Calculated properties

Calculations on the silicon vacancy defect on the (101) surface (Si termination) of C11b-structured MoSi2 (bulk-truncated surface, most stable termination) with DFT-PBEsol (remark: the same calculation in r2SCAN missed its lab check on pure metals' adatoms; this ideal face wouldn't be stable in equilibrium; may not be converged with the cell's size) yield a sum of formation and migration energies for diffusion along [010], stoichiometric composition at 300 °C of 2.77 eV and a total activation energy of diffusion (E_form + E_mig), direction perpendicular to [010], stoichiometric crystal at 300 °C of 3.17 eV.

Calculations on one oxygen atom introduced into the amorphous Ru46W28N26 structure (average over structural realizations) with DFT-r2SCAN (remark: not checked against measurements; the glass itself settled at a site, which makes this unsure; a most stable site has a host atom moved to another place, and a lower one may have been missed; leaves out a cell with no converged saddle; a learned potential made the glass) yield a zero-point shift in the diffusion activation energy of -0.02 eV.

With r2SCAN + transition-state theory, we obtain for O vacancy in amorphous In–Ga–Zn–O with a cation ratio In:Ga:Zn of 5:1:6 (average over sites) (remark: a learned potential made the glass; not checked against measurements; leaves out hops that are too fast for the theory, which lowers the mean) a base-10 logarithm of the transition-state-theory rate (per second) for the lowest-barrier vacancy hop, q = +2, 250 °C of 8.1 and a base-10 logarithm of the transition-state-theory rate (per second) for the lowest-barrier vacancy hop, q = +2, 400 °C of 9.2.

Calculations on an extra O atom in amorphous Ni60Nb40 (in one cell, at the most stable site, with nearby atoms Nb 2.14, Nb 2.18, Nb 2.25, Nb 2.26, Nb 2.26, Nb 2.72 Å away) with DFT-r2SCAN (remark: a most stable site has a host atom moved to another place, and a lower one may have been missed; a learned potential made the glass) yield a Bader atomic charge q(O) of -1.32 e, an O partial volume (approx.) of 1.2 Å³ and a largest shift in a host atom's position (one nickel atom) of 4.43 Å.

With DD-PBE0 on HSE06 geometries, we obtain for a S-on-O substitution in m-zirconia (charge +1, spin 1/2, on the O site with 3 Zr at a mean 2.09 Å, about C1 symmetry, nucleus: Zr with 6 O at 2.07 to 2.20 Å and 1 S at 2.47 Å, 2.47 Å from the atom with the most spin) (remark: this charge is never the stable one; the isotropic part lacks core polarization) an axial hyperfine parameter b of ⁹¹Zr (defined by A∥ = a + 2b) of 0.61 MHz.

With G0W0@ωB97X-D3(BJ)//ωB97X-D3(BJ), we obtain for gaseous GeHMe2 (name: hydridodimethylgermanium) (remark: not checked against measurements) a BE of occupied level 7 (levels counted from the highest, degeneracies grouped) of 14.5 eV, a BE of occupied level 8 (levels counted from the highest, degeneracies grouped) of 16.2 eV, a BE of occupied level 9 (levels counted from the highest, degeneracies grouped) of 16.9 eV, a BE of occupied level 10 (levels counted from the highest, degeneracies grouped) of 22.2 eV and a BE of occupied level 11 (levels counted from the highest, degeneracies grouped) of 22.8 eV.

With PBEsol on HSE06 geometries, we obtain for the H-Si pair (H_i–Si_Hf) in ferroelectric orthorhombic hafnium oxide (charge 0, spin 1/2, about C1 symmetry, nucleus: Si with 3 O at 1.64 to 1.66 Å and 1 H at 1.88 Å, part of the defect and with the most spin) (remark: this charge is never the stable one; the electron may be partly the host's own) a spin density integrated over the atom's Voronoi cell of 0.364 electrons.

With r2SCAN+rVV10, we obtain for the band of the symmetric C-H stretch of CH3 bonded to C (3 modes per cell) at the reacting site after the step O-HfCl3* + tBuOH → O-HfCl2(OtBu)* + HCl (earlier: HfCl4 binds at O-H and loses Cl as HCl) on α-cristobalite SiO2(101) slab bearing 4.9 single silanols (≡Si-OH) per square nanometer of surface (computational cell 1.6 nm² in area) (remark: not checked against measurements; the product may have lower forms) an IR intensity per cell with the field normal to the surface of 4.1 km/mol.

With TASK, we obtain for an O vacancy near the interface of HfO2 on Ge(001) (0.2 Å into the amorphous HfO2 from interface 2, the lower (001) face of Ge against HfO2, at a site bonded to 2 Ge + 1 Hf) (remark: one site in one model; one charge is only metastable; includes a wider rearrangement of the stack; a lower structure may be missing; the same calculation in HSE06 missed its lab check) a Fermi energy relative to the Ge VBM at which charge states +2 and 0 are equally stable of -0.73 eV.

Calculations on the gas-phase dissociative ionization e⁻ + Ti(NH2)2(NMe2) → Ti(NH2)2 + NMe2⁺ (rearranged) + 2 e⁻ with r2SCAN-D4//ωB97X-D3(BJ) (remark: not checked against measurements) yield a 0 K thermochemical limit for the reaction of 9.50 eV.

Calculations on Si2H6 adsorbed on Si-terminated C54-TiSi2(111) precovered with 1.7 C6H6 per nm² (1.82 nm² cell) with RPBE//rev-vdW-DF2 (remark: the same calculation in rev-vdW-DF2 missed its lab check on clean surfaces; an adsorbed state may be short-lived; it may split as it lands) yield an E_ads (negative if bound) of 0.15 eV.

Calculations on a Zn atom (bonded to 4 O; 3.45 Å from the defect) at an O vacancy holding two H (charge 0; as two H on metals; the missing O was bonded to 1 In, 1 Ga and 1 Zn; nearest metals Ga at 1.7 Å, Zn at 2.0 Å, In at 2.6 Å, Zn at 3.0 Å and In at 3.6 Å) in amorphous InGaZnO4 with a low mass density of 5.24 g cm⁻³ with LAK on r2SCAN geometries (remark: such values missed their lab check; a learned potential made the glass; includes a lasting rearrangement of the glass) yield a QCC C_Q for Zn-67 of 29.4 MHz.

Calculations on a vacancy of Si next to interstitial H in 4H-SiC in P63mc (in its lowest form at each charge) with DFT-r2SCAN (remark: the spin is unsure; its two charges lie on unlike sites or axes; not checked against measurements) yield a (-/2-) defect level above the top of the valence band of 1.94 eV, a pressure coefficient of the (-1/-2) charge transition level with respect to the valence band edge of 5 meV/GPa and a pressure coefficient of the depth of the (-1/-2) charge transition level below the conduction band edge of -3 meV/GPa.

With rev-vdW-DF2, we obtain for the reaction hfac* → CF3C(O)CC(CF3)O* + H* on Al/Cu-terminated θ-CuAl2(101) (hfac: hexafluoroacetylacetonate) (remark: not checked against measurements; the surface itself rearranges) a reaction energy for separately adsorbed reactants and products of 0.40 eV.

With r2SCAN on HSE06 geometries, we obtain for Tc on Si's site in zinc-blende SiGe in F-43m (an ordered alloy, charge 0, spin 1/2, about D2d symmetry, nucleus: Si with 4 Ge at 2.40 Å, 7.85 Å from the atom with the most spin, mean of 8 alike) a spin density integrated over the atom's Voronoi cell of -0.001 electrons.

Calculations on an ordered monolayer of the sulfonic acid C10H5F17O3S (R-SO3H → RSO3* + ½ H2, R = 1H,1H,2H,2H-perfluorodecyl) on Co(0001) (clean surface) (Γ = 3.17 molecules nm⁻², 1/cell) with rev-vdW-DF2 (remark: not checked against measurements; uncertain by about 0.2 μB) yield a spin moment of the ferromagnetic slab after coating minus that before of 0.0 μB per molecule.

With binary-encounter-Bethe (BEB) theory on G0W0 levels//ωB97X-D3(BJ), we obtain for gaseous RuF(CO) (name: carbonylfluororuthenium) (remark: not checked against measurements) an electron-impact total ionization cross section (TICS) at 10 eV of 0.0784 Å², an electron-impact total ionization cross section (TICS) at 12 eV of 0.482 Å², an electron-impact total ionization cross section (TICS) at 15 eV of 1.50 Å², an electron-impact total ionization cross section (TICS) at 20 eV of 3.44 Å², an electron-impact total ionization cross section (TICS) at 30 eV of 6.37 Å² and an electron-impact total ionization cross section (TICS) at 50 eV of 8.99 Å².

With DFT-r2SCAN, we obtain for Cu on Nb's site in B-Nb2O5 in C2/c (remark: this charge state isn't settled) a d_min(Cu–O), q = +4 of 1.80 Å, an off-centre displacement of the Cu atom at charge +4 of 0.42 Å, a d_min(Cu–O), q = +3 of 1.84 Å and an off-centre displacement of the Cu atom at charge +3 of 0.38 Å.

Calculations on Al on Ge's site next to Al on Ge's site in rutile GeO2 in P42/mnm (in its lowest form at each charge) with DFT-HSE06 (remark: the supercell may bias an open shell's anisotropy; not checked against measurements) yield a lowest principal value of the elastic dipole tensor for q = -1, E_F = E_VBM (positive = expansive) of -3.9 eV, an intermediate principal value of the elastic dipole tensor (positive = expansive) for charge state -1, Fermi level at the VBM of -0.4 eV and a largest principal value of the elastic dipole tensor in charge state -1 with the Fermi level at the VBM (positive for lattice expansion) of 3.9 eV.

With rev-vdW-DF2, we obtain for the band of the skeletal bend at C bonded to two C, Mo and N (mixed with the symmetric Mo-N stretch of NH bonded to C and two Mo; the 3rd highest in wavenumber of 3 such; one mode per cell) at the reacting site after the step aniline → NHPh* + H* (aniline dissociates at a bond to H) on bare (110)-oriented Mo (computational cell 1.1 nm² in area) (remark: not checked against measurements; the product may have lower forms) an IR intensity per cell with the field normal to the surface of 0.5 km/mol.

With harmonic transition-state theory on rev-vdW-DF2, we obtain for the elementary step HCOOH* → CHOH* + O* on the Ir(111) surface precovered by 2.5 Me-amd nm⁻² (1.61 nm² cell, Me-amd: N,N'-dimethylacetamidinate) (remark: this method missed its lab check on clean surfaces' barriers; any barrier to entering the layer is left out) a log10 of the reactive uptake coefficient at 300 °C, excluding site blocking by the layer of -5.8.

With PBEsol on rescaled r2SCAN geometries, we obtain for B bound to the N vacancy in zirconium nitride in Fm-3m (remark: not checked against measurements) a log₁₀(N_vac/N_host) for a trapped B fraction of 0.5 at T = 100 °C of -61.8, a log₁₀(N_vac/N_host) for a trapped B fraction of 0.5 at T = 400 °C of -34.0 and a log₁₀(N_vac/N_host) for a trapped B fraction of 0.5 at T = 800 °C of -21.1.

Calculations on MeOH adsorbed on GaN(10-10), with one NH2 on each top Ga and one H on each top N (associative (non-dissociative) adsorption at 1.01 nm⁻²) with r2SCAN+rVV10 yield a min. d(H···N), H-bond with the adsorbed molecule's O-H as the donor of 1.66 Å, a largest change in O-H bond length on adsorption of 0.059 Å, a largest change in C-O bond length on adsorption of -0.005 Å and a largest change in C-H bond length on adsorption of 0.004 Å.

With r2SCAN+rVV10, we obtain for O-deficient antipolar orthorhombic (Pbca) Hf0.5Zr0.5O2 with 1.56% of the O sites vacant, uncompensated (epitaxially strained to the (001) plane of the polar phase at +2% biaxial strain, in its own lowest-energy orientation, single Hf16Zr16O63 SQS) (remark: not checked against measurements) a relative energy with respect to the ferroelectric Pca2_1 film of -22.8 meV per formula unit.